Simulation summary

PBEsol run on ordered Si₀.₅Ge₀.₅ (Cm, monoclinic), neutral silicon self-interstitial (Siᵢ), cell size N_atoms = 36 finished: greatest distance moved by any host atom = 0.189 Å
PBE run on Ta2O5 (Cmmm), (010) surface, 13.1 Å film finished: valence band maximum below the vacuum level = 5.61 eV
rev-vdW-DF2 run on ordered W₀.₅Mo₀.₅Se₂ (P6̄m2, hexagonal), tantalum at the tungsten position (TaW), 1 out of 4 finished: substitution energy = -0.67 eV
r2SCAN run on Al₄Ba (I4/mmm, tetragonal) finished: density of states N(E) averaged over approximately EF ± 0.2 eV = 0.243 states/eV per atom
PET-MAD-S 1.6 (machine-learned potential) run on AuCuSb2 (P-3m1), (10-10) surface, 11.3 Å film finished: surface energy σ = 0.38 J m-2
PBEsol run on ordered Ge₀.₁₂₅Si₀.₈₇₅ (R3m, rhombohedral), aluminum at the germanium position (AlGe), 1 out of 4 finished: lattice parameter a = 3.861 Å, lattice constant c = 38.03 Å, average of the 4 shortest interatomic distances from the doping site = 2.418 Å, relative variation of the volume per atom = 0.497 %
PBE run on LaCo2Ge2 (I4/mmm), (101) surface, 3.8 Å film finished: vacuum work function = 4.21 eV
r2SCAN+rVV10 run on Bi₂Mg₂Yb (P3̄m1, trigonal), neutral missing magnesium atom (VMg), 30-atom supercell at -1.2% equibiaxial strain parallel to (0001), pure elements as reservoirs (remark: doubtful: it includes the strain energy of another functional's geometry) finished: formation enthalpy = 2.17 eV
r2SCAN+D3(BJ) run on Sb₂SeTe₂ (R3m, rhombohedral), nanosheet, 1-layer (remark: doubtful) finished: valence band maximum below the vacuum level = 5.02 eV
PBE run on hafnium oxide (P4₂/nmc, tetragonal), (100) surface plane, t_film = 5.4 Å finished: mean nearest-neighbor separation = 2.062 Å, vertical distance between the film's topmost and bottommost nuclei = 3.874 Å, shortest interatomic distance = 2.041 Å
PBEsol run on Ga6Te3SeS2, sheet (remark: doubtful) finished: electron affinity (EA) = 4.34 eV
PBE run on Sc3InAlN5 (R3m), neutral Sc vacancy (site 3 of 3), 30-atom cell (remark: doubtful: the moment doesn't fit the electron count, so bands are partly filled on this k-mesh) finished: net μ_spin per cell = 0.677 μ_B, maximum site-projected spin moment = 0.053 μ_B